Simulation summary

We ran rev-vdW-DF2 on the band of the Si-O stretch of OH bonded to Si (the higher in wavenumber of 2 such; 2 modes per cell) at the reacting site after the step O-H* + SiMe3(NC4H8) → O-SiMe2(NC4H8)* + CH4 on a-SiO2 surface at a coverage of 4.1 OH/nm² (1.5 nm² supercell) (remark: such values missed their lab check in r2SCAN+rVV10; one small patch, and a learned potential made the glass; the product may have lower forms) and found that its intensity-weighted average harmonic wavenumber is 974 1/cm. We ran r²SCAN+rVV10 on the band of the bend of NH bonded to two Si (the 3rd highest in wavenumber of 3 such; one mode per cell) at the reacting site after the step N-HfCl3* + NH3 → N-HfCl2(NH2)* + HCl (earlier: HfCl4 binds at N-H and loses Cl as HCl) on β-Si3N4(0001) with 6.0 NH2 and 6.0 NH per nm² (1.5 nm² cell) (remark: such values missed their lab check in r2SCAN+rVV10; the product may have lower forms; less sure, as it couples to atoms that were held) and found that its wave number (harmonic) is 709 1/cm and its harmonic frequency ω of the deuterated analog (D for H) is 507 1/cm.